* amorphous In-Ga-O with In:Ga = 1:2, In atom (bonded to 6 O; 3.96 Å from the defect) at an O vacancy holding one H (charge +1; as H on metal; the missing O was bonded to 3 Ga; nearest metals Ga at 1.9 Å, Ga at 2.3 Å, Ga at 2.7 Å, Ga at 2.9 Å and Ga at 2.9 Å): r²SCAN (remark: such values missed their lab check, which had only other elements; a learned potential made the glass) quadrupole coupling constant C_Q of ¹¹⁵In 153 MHz, quadrupolar asymmetry 0.14
* amorphous In-Ga-O with In:Ga = 2:1, In atom (bonded to 6 O; 2.90 Å from the defect) at an O vacancy with one H 4.3 Å away (charge -1; as H on metal; the missing O was bonded to 2 In and 1 Ga; the metals nearest to the vacant site are In at 1.8 Å, In at 2.0 Å, In at 2.2 Å, In at 2.3 Å and In at 3.8 Å): r²SCAN (remark: such values missed their lab check, which had only other elements; a learned potential made the glass; it may ionize in a larger cell; metals trap two of the electrons, and in HSE06 such forms are almost never as stable as charge +1) quadrupole coupling constant C_Q of ¹¹⁵In -279 MHz, quadrupolar asymmetry 0.34
* amorphous In-Zn oxide (In:Zn = 2:1), In atom (bonded to 5 O; to 6 O without the defect; 2.57 Å from the defect) at an O vacancy holding two H (charge +2; as one H on metal and a hydroxyl; the missing O was bonded to 3 In and 1 Zn; nearest metals In at 2.1 Å, In at 2.1 Å, In at 2.6 Å, Zn at 2.9 Å and In at 3.2 Å): r²SCAN (remark: such values missed their lab check, which had only other elements; a learned potential made the glass) quadrupole coupling constant C_Q of ¹¹⁵In 291 MHz, quadrupolar asymmetry 0.65
* amorphous In-Zn-O with In:Zn = 5:1, In atom (bonded to 6 O at 2.10 to 2.42 Å), quenched structure 3, no defects: r²SCAN (remark: such values missed their lab check, which had only other elements; a learned potential made the glass; the sign means little, as η is near 1) quadrupole coupling constant C_Q of ¹¹⁵In 107 MHz, quadrupolar asymmetry 0.94
* amorphous In-Ga-O with In:Ga = 3:1, In atom (neighbours O at 2.09, 2.09, 2.18, 2.26, 2.28 and 2.32 Å; nearest metal Ga at 3.03 Å; 2.67 Å from the defect) at an O vacancy (charge +2; the missing O was bonded to 2 In and 2 Ga; nearest metals Ga at 2.0 Å, Ga at 2.1 Å, In at 2.6 Å, In at 2.7 Å and In at 3.6 Å): r²SCAN (remark: such values missed their lab check, which had only other elements; a learned potential made the glass) quadrupole coupling constant C_Q of ¹¹⁵In -248 MHz, quadrupolar asymmetry 0.56
* amorphous In-Ga-O with In:Ga = 1:1, In atom (bonded to 6 O at 2.10 to 2.38 Å), quenched structure 5, no defects: HSE06 on r²SCAN geometries (remark: such values missed their lab check, which had only other elements; a learned potential made the glass) quadrupole coupling constant C_Q of ¹¹⁵In 194 MHz
* amorphous InGaZnO4, In atom (with a share of the trapped electrons; neighbours O at 2.16, 2.18, 2.43 and 2.59 Å; nearest metal Ga at 2.75 Å; 1.73 Å from the defect) at an O vacancy with one H 4.0 Å away (charge -1; as H on metal; the missing O was bonded to 1 In, 1 Ga and 1 Zn; the metals nearest to the vacant site are Ga at 1.4 Å, In at 1.7 Å, Zn at 2.2 Å, Zn at 3.3 Å and In at 3.5 Å): HSE06 on r²SCAN geometries (remark: such values missed their lab check, which had only other elements; a learned potential made the glass; metals trap two of the electrons, and in HSE06 such forms are almost never as stable as charge +1) quadrupole coupling constant C_Q of ¹¹⁵In -355 MHz, quadrupolar asymmetry 0.70
* amorphous In-Zn-O with In:Zn = 1:3, In atom (bonded to 6 O; 2.78 Å from the defect) at an O vacancy holding one H (charge -1; as H on metal; the missing O was bonded to 1 In and 3 Zn; nearest metals In at 1.5 Å, Zn at 1.8 Å, Zn at 1.9 Å, Zn at 2.2 Å and In at 3.3 Å): HSE06 on r²SCAN geometries (remark: such values missed their lab check, which had only other elements; a learned potential made the glass; it may ionize in a larger cell; metals trap two of the electrons, and in HSE06 such forms are almost never as stable as charge +1) quadrupole coupling constant C_Q of ¹¹⁵In 72 MHz